Calculated properties

compound, system, functional, remark, segregation energy from a substitutional site in bulk Ru (negative if bound) (most stable site) [eV]
Mo at the (11-24)[1-100] symmetric tilt grain boundary in hcp Ru, one solute atom per 0.65 nm², DFT (r2SCAN), this method missed its lab check, -0.16